First-principles data

crystal; space group; case; functional; free-carrier plasma energy [eV]
CaCu3Zn2; Amm2; -; r2SCAN, from the optical spectrum; 7.02
Mg2RhSb; Fm-3m; -; r2SCAN, from the optical spectrum; 6.05
YNiGa2; Cmcm; -; r2SCAN, from the optical spectrum; 5.00
Nb3Mo3SnSi; R3; -; r2SCAN+rVV10, from the optical spectrum; 3.03
Zr4P3Te; P6_3/mmc; -; r2SCAN, from the optical spectrum; 3.14
NbMo2Ga; P4_2/mmc; -; r2SCAN, from the optical spectrum; 2.78
BaZn2; P6/mmm; -; r2SCAN, from the optical spectrum; 4.72
Ca5Au4Te3; P-3m1; -; r2SCAN+rVV10, from the optical spectrum; 2.33
Li2SrBi2; P4/nmm; -; r2SCAN+rVV10, from the optical spectrum; 4.77
BaSb2Te5; P4/mmm; -; r2SCAN, from the optical spectrum; 7.76
RaAgAu; P-6m2; wavelength: 633, thickness: 10; r2SCAN, from the optical spectrum; 3.97
AgScOBr; Pmmn; -; r2SCAN+rVV10, from the optical spectrum; 3.40
Ca2Pd2Cd; Immm; wavelength: 633, thickness: 10; PBE, from the optical spectrum; 5.04
PdBeSi; F-43m; -; r2SCAN, from the optical spectrum; 8.89
ZrReBe; Pnma; -; r2SCAN, from the optical spectrum; 3.47
LiBa2CuTe4; P-4m2; -; r2SCAN, from the optical spectrum; 4.36
TiWC2; P63/mmc; wavelength: 633, thickness: 10; r2SCAN, from the optical spectrum; 1.91
LiMgIn; Pmma; wavelength: 250, thickness: 10; PBEsol, from the optical spectrum; 5.88
K3NaB3N3; P3; -; r2SCAN, from the optical spectrum; 3.49
Hf4C3Cl2; P-3m1; -; r2SCAN+rVV10, from the optical spectrum; 3.14
NbCr2Al; P4_2/mmc; wavelength: 633, thickness: 10; PBEsol, from the optical spectrum; 2.67
ThCo2Si2; I4/mmm; -; r2SCAN+rVV10, from the optical spectrum; 4.32
LuCuSi; P6_3/mmc; wavelength: 633, thickness: 10; PBEsol, from the optical spectrum; 3.63
YNiTe4; P4/nmm; -; r2SCAN+rVV10, from the optical spectrum; 4.82